DFT results

| formula | case | theory | remark | O 1s BE shift (initial state only) vs. mean O BE of the defect-free film [eV] | O 1s binding energy shift without final-state effects, relative to the same atom in the absence of the defect [eV] |
|---|---|---|---|---|---|
| InGaZnO4 (amorphous) | O atom (bonded to 1 In, 1 Ga and 1 Zn; to 2 In, 1 Ga and 1 Zn without the defect; 2.54 Å from the defect) at an O vacancy holding one H (charge -1; as H on metal; the missing O was bonded to 3 In and 1 Zn; nearest metals Zn at 1.6 Å, In at 2.0 Å, In at 2.3 Å, In at 2.5 Å and Ga at 3.6 Å) | DFT-r2SCAN | not checked against measurements; a learned potential made the glass; metals trap two of the electrons, and in HSE06 such forms are almost never as stable as charge +1; without the cell's charged background, about 0.2 eV higher per unit of positive charge; with the core hole its sign may differ | -0.14 | -0.43 |
| non-crystalline In–Ga–Zn oxide with [In]:[Ga]:[Zn] = 2:1:1 | O atom (bonded to 4 In; 3.99 Å from the defect) at an O vacancy (charge +2; the missing O was bonded to 3 In and 1 Zn; nearest metals Zn at 2.1 Å, In at 2.2 Å, In at 2.8 Å, In at 2.9 Å and Ga at 3.1 Å) | DFT-r2SCAN | not checked against measurements; a learned potential made the glass; includes a lasting rearrangement of the glass; without the cell's charged background, about 0.2 eV higher per unit of positive charge; with the core hole its sign may differ | 0.41 | 0.08 |
| amorphous In-Ga-Zn oxide (In:Ga:Zn = 3:1:2) | O atom (bonded to 2 In, 1 Ga and 1 Zn; 3.68 Å from the defect) at interstitial H (charge +1; as a hydroxyl; nearest metals In at 2.6 Å, In at 2.6 Å, In at 2.7 Å, Ga at 2.8 Å and Ga at 2.9 Å) | DFT-r2SCAN | not checked against measurements; a learned potential made the glass; without the cell's charged background, about 0.2 eV higher per unit of positive charge; with the core hole its sign may differ | 0.26 | -0.01 |
| amorphous indium-zinc oxide (2:1 In:Zn) | O atom (bonded to 3 In and 1 Zn; 2.74 Å from the defect) at an O vacancy holding one H (charge -1; as H on metal; the missing O was bonded to 3 In; nearest metals In at 2.0 Å, In at 2.0 Å, In at 2.2 Å, In at 3.3 Å and In at 3.8 Å) | DFT-r2SCAN | not checked against measurements; a learned potential made the glass; the structure isn't a minimum in HSE06; it may ionize in a larger cell; metals trap two of the electrons, and in HSE06 such forms are almost never as stable as charge +1; includes a lasting rearrangement of the glass; without the cell's charged background, about 0.2 eV higher per unit of positive charge; with the core hole its sign may differ | 0.49 | 0.07 |